Simulation summary

crystal  symmetry  method  remark  magnetic moment [μ_B/atom]
Li3SrMnN3  No. 148  r2SCAN  -  0.00
LaBi3O4Te2  No. 2  r²SCAN+D4  -  0.00
Sr2FeWO6  C2/m  r²SCAN+U  -  0.00
EuRh2Sn  No. 63  PBE  -  1.66
AgMnF4  No. 2  r²SCAN+rVV10  the magnetic order is undecided  0.67
FeGe3O8  P2/m  r²SCAN+U  -  0.00
NaBaAs  No. 194  HSEsol  -  0.00
tetragonal Rb2KScF6  -  PBE  -  0.00
Mn4SnTe5  No. 139  r²SCAN+rVV10  -  0.00
Ni2TaTe2  No. 62  r²SCAN+rVV10  -  0.00
TlBiI4  P2/c  r²SCAN+rVV10  -  0.00
V4O9(OH)  No. 39  r²SCAN+U  -  0.00
ReFe4Co  P3  r2SCAN  -  0.00
Ra2BaTeO6  Fm-3m  HSE06  -  0.00
CsCuThSe3  Cmcm  r²SCAN+rVV10  -  0.00
PbGe2I6  No. 166  r²SCAN+rVV10  -  0.00
CsGaCl4  Cc  optB86b-vdW  -  0.00
BaAuSi  No. 194  r2SCAN  -  0.00
Li2MnSnO4  No. 119  r²SCAN+U  -  0.00
Si2As2H  No. 55  r2SCAN  -  0.00
Li6SiS4I2  No. 9  r2SCAN  -  0.00
HSi2O3Cl  No. 143  r²SCAN+rVV10  -  0.00
Ruddlesden–Popper Li2La2Ti3O10  -  r²SCAN+rVV10  -  0.00
BaSrSi2O6  No. 4  r2SCAN  -  0.00